Calculations on polar orthorhombic (Pca21) Hf0.5Zr0.5O2 with Al on 3.12% of the cation sites, Gd on 3.12% of the cation sites and compensating vacancies on 1.56% of the O sites (stress-free, one quasi-random Hf15Zr15AlGdO63 cell, single domain, axis 1 the long one and 3 along the polarization as counted from fluorite) with r²SCAN+rVV10 yield a clamped-ion piezoelectric constant e33 of 0.58 C/m², a piezoelectric tensor component e33, internal-displacement contribution of -2.10 C/m² and a clamped-ion elastic modulus C33 of 435 GPa.
Calculations on wurtzite GaN with 4.17% Cr on the cation sublattice (zero stress, single Ga$_{46}$Cr$_{2}$N$_{48}$ SQS, monodomain state) with r²SCAN+rVV10 (remark: the gap is narrow, which makes responses unsure) yield a clamped-ion piezoelectric constant e33 of -0.86 C/m², a piezoelectric tensor component e33, internal-displacement contribution of 1.73 C/m² and a clamped-ion elastic modulus C33 of 457 GPa.
Calculations on polar orthorhombic (Pca21) HfO2 with Al on 12.5% of the cation sites and W on 6.25% of the cation sites (stress-free, one quasi-random Hf26Al4W2O64 cell, single domain, axis 1 the long one and 3 along the polarization as counted from fluorite) with r²SCAN+rVV10 yield a clamped-ion piezoelectric constant e33 of 0.49 C/m², a piezoelectric tensor component e33, internal-displacement contribution of -2.56 C/m² and a clamped-ion elastic modulus C33 of 468 GPa.
With r²SCAN+rVV10, we obtain for polar orthorhombic (space group No. 29) ZrO$_{2}$ co-substituted with La (6.25% of cation sites) and Sc (6.25% of cation sites) plus compensating O-site vacancies (3.12% of O sites) (unstressed, one Zr$_{28}$La$_{2}$Sc$_{2}$O$_{62}$ special quasi-random structure, single-domain, long axis labelled 1, positive 3 along the polarization relative to the fluorite parent phase) (remark: a more distorted form of the stress-free polar phase is lower) a clamped-ion piezoelectric constant e33 of 0.55 C/m², a piezoelectric tensor component e33, internal-displacement contribution of -2.00 C/m² and a clamped-ion elastic modulus C33 of 406 GPa.